First-principles data

[HSE06 ΔSCF on r2SCAN geometries] amorphous indium gallium zinc oxide with an atomic ratio of In:Ga:Zn = 10:1:1, In atom (neighbours O at 2.12, 2.15, 2.16, 2.22, 2.38 and 2.63 Å; nearest metal Ga at 3.00 Å; 2.86 Å from the defect) at an O vacancy (charge +2; the missing O was bonded to 3 In; nearest metals In at 2.4 Å, In at 2.6 Å, In at 2.9 Å, In at 2.9 Å and Zn at 3.2 Å) (remark: not checked against measurements; a learned potential made the glass; without the cell's charged background, about 0.2 eV higher per unit of positive charge): core-level In 3d binding-energy shift (relative to its element's mean in the defect-free film) = 0.98 eV